Computed values

Within hybrid DFT (HSE06), CdZn2Te3 (Cmc21, #36) is found to have a cell volume per atom of 31.0 Å3/atom.

The (001) surface of In2Se (C2/m) (12.2 Å film) was studied in hybrid DFT (HSE06), where its calculated smallest direct gap equals 0.628 eV.